Computed values

PBE gives SmRhIn [No. 189] an enthalpy of formation of -0.72 eV atom⁻¹. PBE gives LiYTe$_{2}$ [No. 156] a ρ of 4.60 g cm⁻³, an energy relative to competing phases of 12 meV atom⁻¹ and a cohesive energy E$_{c}$ of 3.96 eV atom⁻¹. BEEF-vdW against the same mixture gives Na$_{2}$PdC$_{2}$ [No. 164] (compare: mixture) a formation energy from competing phases (BEEF-vdW) of 33 meV atom⁻¹. r²SCAN predicts that ThCuPO [P4/nmm] has a bulk modulus of 146 GPa. r²SCAN gives LiBe$_{2}$(BO$_{3}$)F$_{2}$ [No. 4] a computed bandgap of 7.29 eV. PBE predicts that GdPdHg [No. 189] has a volume of 22.4 Å³/atom. HSE06 predicts that RbAsF$_{6}$ [No. 148] has a computed bandgap of 8.34 eV. r²SCAN predicts that BaNi$_{2}$Ga$_{2}$ [No. 139] has a ρ of 6.44 g cm⁻³, a cohesive energy E$_{c}$ of 3.76 eV atom⁻¹ and a density of states at the Fermi level of 0.62 per eV per atom. vdW-DF3-opt2 gives AuIrS$_{2}$ [No. 166] an enthalpy of formation of -0.35 eV atom⁻¹. PBE gives LiY$_{2}$SbO$_{6}$ [No. 14] an enthalpy of formation of -2.62 eV atom⁻¹. r²SCAN gives Ta$_{2}$VGe$_{6}$ [No. 21] a net magnetic moment μ of 0.00 μB/atom. HSE06 predicts that CsLi$_{3}$Te$_{2}$ [No. 12] has a computed minimum direct band gap of 3.35 eV. r²SCAN gives Sr$_{2}$CoO$_{3}$Cl [No. 129] a net magnetic moment μ of 0.00 μB/atom. r²SCAN predicts that Zr$_{2}$TeSe [No. 160] has a shear modulus of 48 GPa and a Young's modulus (Y) of 124 GPa. r²SCAN gives LaNi$_{8}$ [No. 160] a net magnetic moment μ of 0.47 μB/atom. r2SCAN+U predicts that Rb$_{2}$CoPdF$_{6}$ [No. 123] has a largest local moment of 2.59 μ_B, a J$_{s}$ of 0.00 T and a min(E$_{non}$-FM) − E$_{FM}$ of -174 meV per magnetic atom. r²SCAN gives Ti$_{2}$Re$_{3}$Cu$_{2}$ [No. 139] an enthalpy of formation of -0.19 eV atom⁻¹. r2SCAN+U predicts that Cs$_{2}$CoO$_{3}$ [No. 63] has a volume of 19.0 Å³/atom. r2SCAN+rVV10 predicts that Mn(OH)3 [P1] has a ρ of 3.10 g cm⁻³, an energy relative to competing phases of 41 meV atom⁻¹ and a cohesive energy E$_{c}$ of 4.14 eV atom⁻¹. r²SCAN gives VSiB [No. 63] an enthalpy of formation of -0.60 eV atom⁻¹. r2SCAN+rVV10 gives KLaSiS$_{4}$ [No. 4] an enthalpy of formation of -1.71 eV atom⁻¹. PBE linear response, Monte Carlo gives Mn$_{2}$Fe$_{2}$Ge [No. 139] (transition: Néel) a Néel temperature from linear-response theory of 843 K. r2SCAN+rVV10 gives NbTe2I2 [C2/m] a volume of 33.1 Å³/atom. r2SCANh predicts that Li2ZnO2 [P-42m] has a volume of 10.1 Å³/atom. r2SCAN+rVV10 predicts that Cs$_{2}$CaSc$_{2}$S$_{5}$ [No. 160] has a ρ of 3.65 g cm⁻³, an energy relative to competing phases of 61 meV atom⁻¹ and a cohesive energy E$_{c}$ of 4.81 eV atom⁻¹. r²SCAN gives DyMnO3 [Pnma] an enthalpy of formation of -3.06 eV atom⁻¹. r2SCAN+U predicts that NaVF$_{6}$ [No. 148] has a volume of 14.2 Å³/atom. r2SCAN+U gives LiMn(O$_{2}$)(PO$_{4}$) [No. 12] a ρ of 3.30 g cm⁻³, an energy relative to competing phases of 118 meV atom⁻¹ and a density of states at the Fermi level of 0.10 per eV per atom. a study of an altermagnet's splitting in HSE06 (with r2SCAN's k-mesh correction) predicts that MnFe$_{2}$GaO$_{4}$(OH)$_{4}$ [No. 4] (remark: from a coarse k-mesh) has an average altermagnetic splitting ⟨ΔE⟩ from HSE06 of 0.087 eV. r²SCAN gives Mg$_{2}$Tl [No. 63] a net magnetic moment μ of 0.00 μB/atom. HSEsol gives LaYCl3 [C2/m] an enthalpy of formation of -2.11 eV atom⁻¹. PBEsol's harmonic phonons gives Al$_{3}$PS$_{3}$ [No. 7] a band-gap ZPR (fixed lattice) of -185 meV and a fixed-cell bandgap shift ΔE$_{g}$ at T = 300 K of -338 meV.